{"formula": "Mo Σ27(552) grain boundary", "xc": "PET-MAD (a learned potential)", "grain boundary excess volume [angstrom]": 0.240}